Computed values

| formula | case | functional | remark | activation barrier relative to the adsorbed state [eV] | TS energy relative to separated reactants [eV] | transition-state energy relative to the adsorbed products [eV] | effective barrier including desorption, defined as the largest rise from any state to a later state [eV] |
|---|---|---|---|---|---|---|---|
| α-quartz SiO2(0001) with 9.7 Q2 silanols (OH groups) per nm² | etch step (*O)2Si(OH)2 + HF(g) + H2O(g) → (*O)2SiF(OH) + H2O(g) + H2O(g) (HF replacing OH, with H2O as the proton's relay), 1.44 nm² cell | ωB97M-V//r2SCAN+rVV10 | r2SCAN+rVV10 missed its lab check on barriers | 0.78 | -0.14 | 1.00 | 1.05 |